First-principles data

1. WSeS (tungsten sulfoselenide) in No. 187, conduction electrons: HSE06 with spin–orbit coupling thermopower S with 1e+18 carriers/cm³ at 900 K -561 μV K⁻¹, thermopower S with 1e+19 carriers/cm³ at 900 K -407 μV K⁻¹, thermopower S with 1e+20 carriers/cm³ at 900 K -214 μV K⁻¹, thermopower S with 1e+21 carriers/cm³ at 900 K -91 μV K⁻¹